Calculated properties

Crystal; Symmetry; Theory; Single-crystal elastic constant C44 [GPa]; Poisson's ratio νH in the Hill approximation; Isotropic aggregate VP [km/s]; Polycrystalline transverse sound velocity [km/s]; Debye temperature from elastic constants [K]
NiAlP; F4̄3m; DFT-PBEsol; 73.53; 0.352; 6.612; 3.158; 445.9